Computed values

r²SCAN gives rhombohedral Ir₃Mg₂Ti₂ (R3̄m) a states at the Fermi level per eV per atom of its element (Ti 3d) of 0.85 and a states at the Fermi level per eV per atom of its element (Ir 5d) of 0.28.
r²SCAN+U gives monoclinic Fe₂O₄Y (C2/m) a states at the Fermi level per eV per atom of its element (Y 4d) of 0.002, a states at the Fermi level per eV per atom of its element (Fe 3d) of 0.46 and a states at the Fermi level per eV per atom of its element (O 2p) of 0.041.
r²SCAN gives Ba2SrNb5O15 (P4/mbm) a states at the Fermi level per eV per atom of its element (Ba 5d) of 0.010, a states at the Fermi level per eV per atom of its element (Sr 4d) of 0.011, a states at the Fermi level per eV per atom of its element (Nb 4d) of 0.47 and a states at the Fermi level per eV per atom of its element (O 2p) of 0.016.
r²SCAN predicts that cubic PdRhSnY (F4̄3m) has a states at the Fermi level per eV per atom of its element (Y 4d) of 0.44, a states at the Fermi level per eV per atom of its element (Rh 4d) of 0.79, a states at the Fermi level per eV per atom of its element (Pd 4d) of 0.32, a states at the Fermi level per eV per atom of its element (Sn 5s) of 0.049 and a states at the Fermi level per eV per atom of its element (Sn 5p) of 0.54.
r²SCAN predicts that monoclinic Fe₂Hf₄Sn₅ (P2/m) has a states at the Fermi level per eV per atom of its element (Hf 5d) of 0.41, a states at the Fermi level per eV per atom of its element (Fe 3d) of 0.56, a states at the Fermi level per eV per atom of its element (Sn 5s) of 0.049 and a states at the Fermi level per eV per atom of its element (Sn 5p) of 0.23.
r²SCAN gives Sr2Gd2Ge2O (I4/mmm) a states at the Fermi level per eV per atom of its element (Sr 4d) of 0.042, a states at the Fermi level per eV per atom of its element (Gd 5d) of 0.076, a states at the Fermi level per eV per atom of its element (Gd 4f) of 0.005, a states at the Fermi level per eV per atom of its element (Ge 4s) of 0.006, a states at the Fermi level per eV per atom of its element (Ge 4p) of 0.19 and a states at the Fermi level per eV per atom of its element (O 2p) of 0.014.
r²SCAN gives orthorhombic Cu₂La₃Pt₂Si₄ (Immm) a states at the Fermi level per eV per atom of its element (La 5d) of 1.04, a states at the Fermi level per eV per atom of its element (La 4f) of 0.076, a states at the Fermi level per eV per atom of its element (Pt 5d) of 0.52, a states at the Fermi level per eV per atom of its element (Cu 3d) of 0.12 and a states at the Fermi level per eV per atom of its element (Si 3p) of 0.39.
r²SCAN gives orthorhombic Ga₆La₅Y (Cmmm) a states at the Fermi level per eV per atom of its element (La 5d) of 0.49, a states at the Fermi level per eV per atom of its element (La 4f) of 0.070, a states at the Fermi level per eV per atom of its element (Y 4d) of 0.48, a states at the Fermi level per eV per atom of its element (Ga 4s) of 0.031 and a states at the Fermi level per eV per atom of its element (Ga 4p) of 0.25.
r²SCAN predicts that Mn3Fe13 (Amm2) has a states at the Fermi level per eV per atom of its element (Mn 3d) of 0.60 and a states at the Fermi level per eV per atom of its element (Fe 3d) of 0.62.
r²SCAN gives triclinic Ni₂PdSe₄ (P1̄) a states at the Fermi level per eV per atom of its element (Ni 3d) of 0.70, a states at the Fermi level per eV per atom of its element (Pd 4d) of 0.40 and a states at the Fermi level per eV per atom of its element (Se 4p) of 0.44.
r²SCAN predicts that CaPt2Zn3 (Cmcm) has a states at the Fermi level per eV per atom of its element (Ca 3d) of 0.34, a states at the Fermi level per eV per atom of its element (Pt 5d) of 0.15 and a states at the Fermi level per eV per atom of its element (Zn 3d) of 0.008.
r²SCAN predicts that YAu2Ga2 (P4/nmm) has a states at the Fermi level per eV per atom of its element (Y 4d) of 0.79, a states at the Fermi level per eV per atom of its element (Au 5d) of 0.11, a states at the Fermi level per eV per atom of its element (Ga 4s) of 0.046 and a states at the Fermi level per eV per atom of its element (Ga 4p) of 0.38.
r²SCAN predicts that AgAu5In (C2/c) has a states at the Fermi level per eV per atom of its element (Ag 4d) of 0.047, a states at the Fermi level per eV per atom of its element (Au 5d) of 0.089, a states at the Fermi level per eV per atom of its element (In 5s) of 0.15 and a states at the Fermi level per eV per atom of its element (In 5p) of 0.51.
r²SCAN gives orthorhombic MgNi₂P (Pnma) a states at the Fermi level per eV per atom of its element (Ni 3d) of 0.42 and a states at the Fermi level per eV per atom of its element (P 3p) of 0.30.
r²SCAN gives cubic BPd₆Y₂ (Fm3̄m) a states at the Fermi level per eV per atom of its element (Y 4d) of 0.58, a states at the Fermi level per eV per atom of its element (Pd 4d) of 0.68 and a states at the Fermi level per eV per atom of its element (B 2p) of 1.95.
r²SCAN gives tetragonal Ag₄AlY₅ (P4/mmm) a states at the Fermi level per eV per atom of its element (Y 4d) of 0.71, a states at the Fermi level per eV per atom of its element (Ag 4d) of 0.052 and a states at the Fermi level per eV per atom of its element (Al 3p) of 0.30.